Simulation summary

| Crystal | System | Functional | Remark | Result |
|---|---|---|---|---|
| amorphous Ga-Zn oxide (Ga:Zn = 1:2) | O atom (bonded to 1 Ga and 3 Zn; 2.46 Å from the defect) at an O vacancy (charge +2; the missing O was bonded to 1 Ga and 2 Zn; nearest metals Zn at 1.8 Å, Ga at 1.9 Å, Zn at 2.2 Å, Ga at 3.1 Å and Zn at 3.4 Å) | LAK on r²SCAN geometries | such values missed their lab check; a learned potential made the glass; includes a lasting rearrangement of the glass; the sign means little, as η is near 1 | quadrupole coupling C_Q of ¹⁷O 1.69 MHz |
| amorphous indium gallium zinc oxide with an atomic ratio of In:Ga:Zn = 4:1:1 | O atom (neighbours Ga at 1.83 Å (which has 4 O), In at 2.05 Å (5 O), In at 2.14 Å (5 O); 2.46 Å from the defect) at an O vacancy holding one H (charge +1; as H on metal; the missing O was bonded to 2 In and 1 Ga; nearest metals Ga at 1.7 Å, In at 2.4 Å, In at 2.6 Å, In at 3.3 Å and In at 3.6 Å) | HSE06 on r²SCAN geometries | such values missed their lab check; a learned potential made the glass | quadrupole coupling C_Q of ¹⁷O 5.23 MHz; field-gradient asymmetry η 0.31 |
| amorphous Ga-Zn oxide (Ga:Zn = 2:1) | O atom (bonded to 3 Ga; 3.11 Å from the defect) at an O vacancy (charge 0; the missing O was bonded to 2 Ga and 2 Zn; nearest metals Zn at 2.1 Å, Ga at 2.2 Å, Ga at 2.2 Å, Zn at 2.3 Å and Ga at 3.5 Å) | r²SCAN | such values missed their lab check; a learned potential made the glass; the sign means little, as η is near 1 | quadrupole coupling C_Q of ¹⁷O 4.07 MHz; field-gradient asymmetry η 0.92 |
| amorphous indium gallium zinc oxide with an atomic ratio of In:Ga:Zn = 2:1:1 | O atom (bonded to 2 In and 1 Ga; to 3 In and 1 Ga without the defect; 3.26 Å from the defect) at an O vacancy holding one H (charge -1; as H on metal; the missing O was bonded to 1 In, 2 Ga and 1 Zn; nearest metals Ga at 1.6 Å, Ga at 1.6 Å, Zn at 2.1 Å, In at 2.1 Å and In at 3.7 Å) | HSE06 on r²SCAN geometries | such values missed their lab check; a learned potential made the glass; it may ionize in a larger cell; metals trap two of the electrons, and in HSE06 such forms are almost never as stable as charge +1 | quadrupole coupling C_Q of ¹⁷O 3.92 MHz |
| amorphous indium gallium zinc oxide with an atomic ratio of In:Ga:Zn = 3:2:1 | O atom (bonded to 2 In and 1 Ga; 3.67 Å from the defect) at interstitial H (charge -1; as H on metal; nearest metals In at 1.8 Å, Ga at 2.0 Å, Zn at 2.0 Å, Ga at 2.8 Å and Ga at 3.1 Å) | HSE06 on r²SCAN geometries | such values missed their lab check; a learned potential made the glass; usually not the lowest form at this charge | quadrupole coupling C_Q of ¹⁷O 4.81 MHz |
| amorphous indium gallium zinc oxide with an atomic ratio of In:Ga:Zn = 1:4:1 | O atom (bonded to 4 Ga; 3.48 Å from the defect) at interstitial H (charge +1; as a hydroxyl; nearest metals Ga at 2.5 Å, Ga at 2.5 Å, Ga at 2.8 Å, Ga at 2.8 Å and In at 3.0 Å) | r²SCAN | such values missed their lab check; a learned potential made the glass; the sign means little, as η is near 1 | quadrupole coupling C_Q of ¹⁷O -3.30 MHz; field-gradient asymmetry η 0.98 |
| amorphous indium gallium zinc oxide with an atomic ratio of In:Ga:Zn = 5:1:3 | O atom (bonded to 4 In at 2.15 to 2.39 Å), quenched, defect-free, sample ID 5 | r²SCAN with semicore states | such values missed their lab check; a learned potential made the glass | quadrupole coupling C_Q of ¹⁷O 2.79 MHz |
| a-InGaO (In:Ga = 2:1) | O atom (bonded to 2 In and 1 Ga; 2.63 Å from the defect) at an O vacancy holding one H (charge +1; as H on metal; the missing O was bonded to 2 In and 2 Ga; nearest metals In at 1.9 Å, Ga at 2.0 Å, In at 2.1 Å, Ga at 2.9 Å and Ga at 3.6 Å) | LAK on r²SCAN geometries | such values missed their lab check; a learned potential made the glass; includes a lasting rearrangement of the glass | quadrupole coupling C_Q of ¹⁷O 4.69 MHz |
| a-InZnO (In:Zn = 2:1) | O atom (bonded to 3 In and 1 Zn; 3.95 Å from the defect) at interstitial H (charge -1; as H on metal; nearest metals In at 1.8 Å, In at 2.1 Å, In at 2.4 Å, Zn at 3.0 Å and Zn at 3.1 Å) | HSE06 on r²SCAN geometries | such values missed their lab check; a learned potential made the glass; usually not the lowest form at this charge | quadrupole coupling C_Q of ¹⁷O -3.74 MHz |
| amorphous indium gallium zinc oxide with an atomic ratio of In:Ga:Zn = 2:3:1 | O atom (bonded to 2 Ga and 1 Zn; 3.32 Å from the defect) at an O vacancy holding one H (charge +1; as H on metal; the missing O was bonded to 1 In, 2 Ga and 1 Zn; nearest metals Ga at 1.8 Å, Zn at 2.2 Å, In at 2.4 Å, Ga at 3.1 Å and Zn at 3.5 Å) | r²SCAN | such values missed their lab check; a learned potential made the glass; includes a lasting rearrangement of the glass | quadrupole coupling C_Q of ¹⁷O 6.12 MHz; field-gradient asymmetry η 0.55 |
| amorphous In-Zn oxide (In:Zn = 1:3) | O atom (bonded to 2 In and 1 Zn; to 2 In and 2 Zn without the defect; 2.19 Å from the defect) at an O vacancy (charge +2; the missing O was bonded to 2 In and 2 Zn; nearest metals In at 2.4 Å, In at 2.5 Å, Zn at 2.5 Å, Zn at 2.9 Å and Zn at 2.9 Å) | r²SCAN | such values missed their lab check; a learned potential made the glass | quadrupole coupling C_Q of ¹⁷O 4.85 MHz; field-gradient asymmetry η 0.19 |
| amorphous indium gallium zinc oxide with an atomic ratio of In:Ga:Zn = 1:3:6 | O atom (bonded to 2 Ga and 1 Zn at 1.81 to 1.98 Å), quenched, defect-free, sample ID 8 | r²SCAN with semicore states | such values missed their lab check; a learned potential made the glass | quadrupole coupling C_Q of ¹⁷O 4.94 MHz |
| amorphous Ga-Zn oxide (Ga:Zn = 1:1) | O atom (bonded to 1 Ga and 3 Zn; 3.03 Å from the defect) at interstitial H (charge +1; as a hydroxyl; nearest metals Ga at 2.4 Å, Ga at 2.5 Å, Zn at 2.8 Å, Zn at 2.8 Å and Ga at 3.0 Å) | LAK on r²SCAN geometries | such values missed their lab check; a learned potential made the glass | quadrupole coupling C_Q of ¹⁷O -2.77 MHz |
| amorphous indium gallium zinc oxide with an atomic ratio of In:Ga:Zn = 10:1:1 | O atom (bonded to 3 In and 1 Zn; 3.89 Å from the defect) at an O vacancy holding one H (charge -1; as H on metal; the missing O was bonded to 3 In and 1 Zn; nearest metals In at 2.1 Å, In at 2.1 Å, Zn at 2.2 Å, In at 2.6 Å and Zn at 3.7 Å) | r²SCAN | such values missed their lab check; a learned potential made the glass; it may ionize in a larger cell; metals trap two of the electrons, and in HSE06 such forms are almost never as stable as charge +1 | quadrupole coupling C_Q of ¹⁷O 3.22 MHz; field-gradient asymmetry η 0.59 |
| a-InGaO (In:Ga = 1:1) | O atom (bonded to 2 In and 2 Ga at 1.93 to 2.22 Å), quenched, defect-free, sample ID 6 | LAK on r²SCAN geometries | such values missed their lab check; a learned potential made the glass; the sign means little, as η is near 1 | quadrupole coupling C_Q of ¹⁷O -1.76 MHz |
| amorphous indium gallium zinc oxide with an atomic ratio of In:Ga:Zn = 1:1:4 | O atom (bonded to 1 In and 3 Zn; 3.29 Å from the defect) at an O vacancy (charge 0; the missing O was bonded to 1 In and 2 Zn; nearest metals Zn at 1.6 Å, Zn at 1.7 Å, In at 1.8 Å, Zn at 2.8 Å and In at 3.0 Å) | HSE06 on r²SCAN geometries | such values missed their lab check; a learned potential made the glass | quadrupole coupling C_Q of ¹⁷O -1.31 MHz |
| a-InZnO (In:Zn = 1:2) | O atom (bonded to 4 Zn; 3.04 Å from the defect) at an O vacancy holding one H (charge -1; as H on metal; the missing O was bonded to 4 Zn; nearest metals Zn at 1.8 Å, Zn at 1.8 Å, Zn at 2.0 Å, Zn at 2.1 Å and Zn at 2.9 Å) | r²SCAN | such values missed their lab check; a learned potential made the glass; it may ionize in a larger cell; metals trap two of the electrons, and in HSE06 such forms are almost never as stable as charge +1 | quadrupole coupling C_Q of ¹⁷O -1.58 MHz; field-gradient asymmetry η 0.40 |
| amorphous indium gallium zinc oxide with an atomic ratio of In:Ga:Zn = 2:1:3 | O atom (bonded to 2 In and 2 Zn at 1.92 to 2.54 Å), quenched, defect-free, sample ID 4 | LAK on r²SCAN geometries | such values missed their lab check; a learned potential made the glass | quadrupole coupling C_Q of ¹⁷O 2.00 MHz |
| a-InGaO (In:Ga = 1:2) | O atom (neighbours Ga at 1.90 Å (which has 4 O), Ga at 2.02 Å (5 O), In at 2.04 Å (4 O); 3.97 Å from the defect) at an O vacancy (charge +2; the missing O was bonded to 3 Ga; nearest metals Ga at 2.1 Å, Ga at 2.4 Å, Ga at 2.5 Å, In at 3.2 Å and Ga at 3.3 Å) | r²SCAN | such values missed their lab check; a learned potential made the glass | quadrupole coupling C_Q of ¹⁷O 6.22 MHz; field-gradient asymmetry η 0.19 |
| a-InGaO (In:Ga = 1:5) | O atom (bonded to 1 In and 2 Ga; 2.96 Å from the defect) at interstitial H (charge -1; as H on metal; nearest metals Ga at 1.5 Å, Ga at 2.3 Å, Ga at 2.9 Å, Ga at 3.3 Å and In at 3.4 Å) | HSE06 on r²SCAN geometries | such values missed their lab check; a learned potential made the glass; usually not the lowest form at this charge | quadrupole coupling C_Q of ¹⁷O 6.33 MHz |
| a-GaZnO (Ga:Zn = 5:1) | O atom (bonded to 3 Ga and 1 Zn at 1.87 to 2.06 Å), quenched, defect-free, sample ID 5 | r²SCAN with semicore states | such values missed their lab check; a learned potential made the glass | quadrupole coupling C_Q of ¹⁷O -2.69 MHz |
| amorphous In-Ga-Zn oxide (In:Ga:Zn = 2:1:2) | O atom (bonded to 2 In, 1 Ga and 1 Zn at 1.92 to 2.22 Å), defect-free, quenched sample 7 | LAK on r²SCAN geometries | such values missed their lab check; a learned potential made the glass | quadrupole coupling C_Q of ¹⁷O -2.42 MHz |
| amorphous indium gallium zinc oxide with an atomic ratio of In:Ga:Zn = 1:2:1 | O atom (bonded to 3 Ga; 3.59 Å from the defect) at interstitial H (charge -1; as a hydroxyl; nearest metals Ga at 2.4 Å, Zn at 2.6 Å, In at 3.0 Å, Ga at 3.1 Å and Ga at 3.5 Å) | LAK on r²SCAN geometries | such values missed their lab check; a learned potential made the glass; it may ionize in a larger cell; metals trap two of the electrons, and in HSE06 such forms are almost never as stable as charge +1 | quadrupole coupling C_Q of ¹⁷O 4.05 MHz |
| amorphous indium gallium zinc oxide with an atomic ratio of In:Ga:Zn = 3:1:1 | O atom (neighbours Ga at 1.88 Å (which has 4 O), Zn at 2.14 Å (4 O), In at 2.14 Å (5 O), In at 2.18 Å (6 O); 2.6 Å from the defect) at an O vacancy (charge 0; the missing O was bonded to 2 In and 2 Zn; nearest metals Zn at 1.4 Å, Zn at 1.5 Å, In at 2.4 Å, In at 2.6 Å and Zn at 3.6 Å) | HSE06 on r²SCAN geometries | such values missed their lab check; a learned potential made the glass | quadrupole coupling C_Q of ¹⁷O 3.36 MHz; field-gradient asymmetry η 0.68 |
| a-InZnO (In:Zn = 1:5) | O atom (bonded to 1 In and 3 Zn; 3.14 Å from the defect) at an O vacancy holding two H (charge 0; as two H on metals; the missing O was bonded to 4 Zn; nearest metals Zn at 1.9 Å, Zn at 1.9 Å, Zn at 2.3 Å, Zn at 2.4 Å and Zn at 3.1 Å) | HSE06 on r²SCAN geometries | such values missed their lab check; a learned potential made the glass | quadrupole coupling C_Q of ¹⁷O 2.21 MHz |
| amorphous Ga₂O₃ (a-Ga₂O₃) | O atom (bonded to 4 Ga at 1.91 to 2.11 Å), quenched, defect-free, sample ID 7 | LAK on r²SCAN geometries | such values missed their lab check; a learned potential made the glass | quadrupole coupling C_Q of ¹⁷O 2.03 MHz |
| amorphous Ga-Zn oxide (Ga:Zn = 1:5) | O atom (bonded to 1 Ga and 3 Zn; 2.60 Å from the defect) at interstitial H (charge -1; as H on metal; nearest metals Zn at 1.7 Å, Ga at 1.8 Å, Zn at 2.2 Å, Zn at 3.0 Å and Zn at 3.1 Å) | r²SCAN | such values missed their lab check; a learned potential made the glass; usually not the lowest form at this charge; the sign means little, as η is near 1 | quadrupole coupling C_Q of ¹⁷O -2.48 MHz; field-gradient asymmetry η 0.90 |
| amorphous indium gallium zinc oxide with an atomic ratio of In:Ga:Zn = 1:3:2 | O atom (bonded to 1 Ga and 2 Zn; 3.50 Å from the defect) at an O vacancy (charge 0; the missing O was bonded to 2 Ga and 1 Zn; nearest metals Ga at 1.5 Å, Ga at 1.6 Å, Zn at 1.9 Å, Ga at 3.5 Å and Zn at 3.5 Å) | LAK on r²SCAN geometries | such values missed their lab check; a learned potential made the glass | quadrupole coupling C_Q of ¹⁷O 3.93 MHz |
| low-density amorphous InGaZnO₄ (5.53 g/cm³) | O atom (bonded to 1 In and 3 Zn; 2.95 Å from the defect) at an O vacancy with one H 2.6 Å away (charge -1; as H on metal; the missing O was bonded to 2 In and 1 Zn; the metals nearest to the vacant site are In at 1.5 Å, In at 1.9 Å, Zn at 3.3 Å, Zn at 3.4 Å and Zn at 3.5 Å) | LAK on r²SCAN geometries | such values missed their lab check; a learned potential made the glass; the structure isn't a minimum in HSE06; metals trap two of the electrons, and in HSE06 such forms are almost never as stable as charge +1 | quadrupole coupling C_Q of ¹⁷O 2.12 MHz |
| a-InGaO (In:Ga = 3:1) | O atom (bonded to 3 In at 2.09 to 2.14 Å), quenched, defect-free, sample ID 6 | LAK on r²SCAN geometries | such values missed their lab check; a learned potential made the glass | quadrupole coupling C_Q of ¹⁷O 4.86 MHz |